First-principles data

Crystal	Symmetry	System	Theory	Remark	Result
Mo3Al	No. 223	In in solid solution, chemical-potential range limited by precipitation of the pure elements or by vacancies forming spontaneously, without other compounds as competing phases	DFT (r2SCAN)	this method missed its lab check; this route is in doubt	Mo-rich equilibrium activation enthalpy of diffusion via V_Mo, with its most stable site as the zero of energy 7.53 eV; equilibrium activation energy for diffusion by the Mo vacancy mechanism, relative to its most stable site (Al-rich limit) 5.82 eV
SiH3Cl* → SiH2Cl* + H* on F-precovered, Si-terminated tetragonal MoSi2(112) (16.9 F/nm²)	-	lateral cell area: 1.24 nm²	optB88-vdW//rev-vdW-DF2	the same calculation in rev-vdW-DF2 missed its lab check on clean surfaces' barriers; the layer has a lower arrangement that the search missed; the surface itself rearranges; the layer rearranges into a higher form than its reference, and a lower one may exist; may include a further rebuilding of the surface	TS energy vs. gas-phase reactant 1.41 eV
NbC (niobium(IV) carbide)	No. 225	Ni diffusion via vacancies, replacing carbon, with a carbon-site vacancy as its partner	optB86b-vdW on r2SCAN geometries	not checked against measurements; activation energies built on it missed their lab check	3D migration barrier 2.58 eV; energy of the highest solute–vacancy exchange transition state above the lowest-energy solute–vacancy pair 1.92 eV
HfZrO4	Pc	Ta on Hf's site next to interstitial O, polar orthorhombic phase, Hf and Zr in alternate (001) planes, charge -2, spin 1/2, about C1 symmetry, nucleus: Zr with 7 O at 2.03 to 2.30 Å, 3.42 Å from the atom with the most spin	r2SCAN on HSE06 geometries	not checked against measurements	⁹¹Zr nuclear quadrupole coupling constant (NQCC) 32.9 MHz